Simulation summary

underdense amorphous InGaZnO4 of density 5.53 g/cm³, Ga atom (bonded to 4 O at 1.80 to 1.96 Å), pristine structure from quench run 3
functional: LAK on r²SCAN geometries
remark: such values missed their lab check; a learned potential made the glass
quadrupole coupling C_Q of ⁷¹Ga: 17.8 MHz